DFT results

Q: What does r²SCAN give for N5Zr8 (P-4m2, No. 115)?
A: The elongation of the equilibrium crystal shape is 1.01, the flatness of the equilibrium crystal shape is 1, the area fraction of the dominant facet family in the Wulff shape is 57 %, the average surface energy γ_avg of the Wulff particle is 1.734 J/m² and the 5 nm particle formation energy is -1.296 eV per atom.